With PBEsol+D3, we obtain for K4HClBr2 in P2/m (+1.5% biaxial strain in the (001) plane) an energy relative to the unstrained cell of 0.472 meV/atom and a mean in-plane stress, positive in tension of 0.326 GPa.

With DFT-PBEsol, we obtain for ordered In0.5Al0.5N in Pmn21 (uniaxial strain ∥ [010]: +0.8%) an energy relative to the unstrained cell of 0.548 meV/atom and a uniaxial stress, positive in tension of 1.867 GPa.

With vdW-DF-cx, we obtain for Ba2CuO2F in R-3m (+2% equibiaxial strain in (0001), other strain components zero) an energy relative to the unstrained cell of 6.633 meV/atom and a mean in-plane stress, positive in tension of 2.443 GPa.

Calculations on In5AlAs2Sb4 in P3m1 (under biaxial strain of -1% in the (0001) plane) with r2SCAN+SOC yield an energy relative to the unstrained cell of 2.043 meV/atom and a mean in-plane stress, positive in tension of -1.036 GPa.

Calculations on MgRuO4 in Pnc2 (under biaxial strain of +0.8% in the (001) plane) with SevenNet-0 (machine-learned potential) yield an energy relative to the unstrained cell of 0.751 meV/atom and a mean in-plane stress, positive in tension of 1.348 GPa.

Calculations on ordered YOBr0.5I0.5 in P4mm (under +4.5% shear between [110] and [001]) with rVV10 yield an energy relative to the unstrained cell of 1.960 meV/atom and a shear stress of 0.605 GPa.

With TM, we obtain for YLuV2Se8 in I-4 (+0.75% biaxial strain in the (001) plane) an energy relative to the unstrained cell of 0.915 meV/atom and a mean in-plane stress, positive in tension of 0.771 GPa.

Calculations on O3-NaCoO2 (under biaxial strain of +1% in the (0001) plane) with DFT-r2SCAN yield an energy relative to the unstrained cell of 2.189 meV/atom and a mean in-plane stress, positive in tension of 3.877 GPa.

With SevenNet-l3i5 (machine-learned potential), we obtain for orthorhombic perovskite BiInO3 in Pna21 (under biaxial strain of +1.2% in the (001) plane) an energy relative to the unstrained cell of 2.272 meV/atom and a mean in-plane stress, positive in tension of 2.087 GPa.

With PET-OMat-S (machine-learned potential), we obtain for Nb2CrMn in Fm-3m (uniaxial strain ∥ [001]: -1%) an energy relative to the unstrained cell of 1.322 meV/atom and a uniaxial stress, positive in tension of -2.874 GPa.

Calculations on BaNiF6 in R-3m (+2% [1-100] uniaxial strain, lateral dimensions fixed) with DFT-r2SCAN yield an energy relative to the unstrained cell of 1.432 meV/atom and a uniaxial stress, positive in tension of 1.611 GPa.

With DFT-PBEsol, we obtain for K2Ba2BiSb in P-4m2 (-0.75% biaxial strain in the (100) plane) an energy relative to the unstrained cell of 0.548 meV/atom and a mean in-plane stress, positive in tension of -0.257 GPa.

Calculations on zinc-blende ZnS in F-43m (+1.6% biaxial strain in the (110) plane) with Stillinger-Weber (force field) yield an energy relative to the unstrained cell of 2.992 meV/atom and a mean in-plane stress, positive in tension of 1.516 GPa.

With GFN1-xTB (tight binding), we obtain for Ga2AlBP4 in P3m1 (under biaxial strain of -1.5% in the (10-10) plane) an energy relative to the unstrained cell of 4.333 meV/atom and a mean in-plane stress, positive in tension of -2.316 GPa.

Calculations on In7P2As2Sb3 in R3m (uniaxial strain ∥ [0001]: -1.2%) with DFT-r2SCAN yield an energy relative to the unstrained cell of 1.205 meV/atom and a uniaxial stress, positive in tension of -1.045 GPa.

With DFT-r2SCAN, we obtain for coesite (SiO2) in C2/c (-1.2% biaxial strain in the (100) plane) an energy relative to the unstrained cell of 2.327 meV/atom and a mean in-plane stress, positive in tension of -2.744 GPa.